DFT results

r2SCAN gives triclinic Ba6Pa2O11 (space group No. 1) (spin polarisation off) a formation energy of -3.3 eV per atom.